C in Fd-3m, Cr on C's site, neutral, 2 unpaired electrons / r²SCAN + T-matrix and Boltzmann transport (remark: this method missed its lab check; leaves out scattering by the defect's spin or reorientation) / threshold defect concentration (lowering the lattice thermal conductivity at 300 K by 10%) 1.4e+18 cm⁻³ / threshold defect concentration (lowering the lattice thermal conductivity at 300 K by 50%) 2.2e+19 cm⁻³
monoclinic hafnium oxide, F_O, three-coordinate oxygen site, charge state +1, without electron-phonon scattering, orientationally averaged / HSE06 (partly with r²SCAN force constants) + T-matrix and Boltzmann transport (remark: the same calculation in r2SCAN missed its lab check on dopants that give free carriers; the defect's scattering is probably a little low; the host's anharmonic force constants fit less well than usual) / threshold defect concentration (lowering the lattice thermal conductivity at 300 K by 10%) 2.9e+20 cm⁻³
bixbyite indium oxide, Cl_O, defect charge +1, carrier-phonon scattering not included / HSE06 (partly with r²SCAN force constants) + T-matrix and Boltzmann transport (remark: the same calculation in r2SCAN missed its lab check on dopants that give free carriers; the defect's scattering is probably a little low) / threshold defect concentration (lowering the lattice thermal conductivity at 300 K by 10%) 1.1e+20 cm⁻³
aluminum nitride (AlN), Ce_Al, defects of charge +1, no scattering by free electrons or holes, mean over crystal directions / HSE06 (partly with r²SCAN force constants) + T-matrix and Boltzmann transport (remark: the same calculation in r2SCAN missed its lab check on dopants that give free carriers; the defect's scattering is probably a little low) / threshold defect concentration (lowering the lattice thermal conductivity at 300 K by 10%) 1.6e+18 cm⁻³ / threshold defect concentration (lowering the lattice thermal conductivity at 300 K by 50%) 3.7e+19 cm⁻³
gallium arsenide (GaAs), Y_Ga, zero net charge / PBEsol (partly with r²SCAN force constants) + T-matrix and Boltzmann transport (remark: the same calculation in r2SCAN missed its lab check; from a small supercell, whose images affect the defect strongly) / threshold defect concentration (lowering the lattice thermal conductivity at 300 K by 10%) 3.3e+18 cm⁻³ / threshold defect concentration (lowering the lattice thermal conductivity at 300 K by 50%) 9.4e+19 cm⁻³
3C-silicon carbide, Mo_Si, charge q = 0, 2S = 2 / r²SCAN + T-matrix and Boltzmann transport (remark: this method missed its lab check; leaves out scattering by the defect's spin or reorientation; may not be converged in the phonon mesh) / threshold defect concentration (lowering the lattice thermal conductivity at 300 K by 10%) 2.1e+18 cm⁻³ / threshold defect concentration (lowering the lattice thermal conductivity at 300 K by 50%) 6.6e+19 cm⁻³
zinc-blende InAs in F-43m, Hf on In's site, charge +1, no free-carrier scattering / r²SCAN + T-matrix and Boltzmann transport (remark: this method missed its lab check on dopants that give free carriers; the defect's scattering is probably a little low; the host's gap nearly or wholly closes in this functional) / threshold defect concentration (lowering the lattice thermal conductivity at 300 K by 10%) 1.8e+19 cm⁻³ / threshold defect concentration (lowering the lattice thermal conductivity at 300 K by 50%) 2.6e+20 cm⁻³
alpha-Al2O3 in R-3c, vacancy on O's site, neutral, averaged over directions / r²SCAN + T-matrix and Boltzmann transport (remark: this method missed its lab check; a lower structure may have been missed; this charge state may not be the stable one) / threshold defect concentration (lowering the lattice thermal conductivity at 300 K by 10%) 9.5e+19 cm⁻³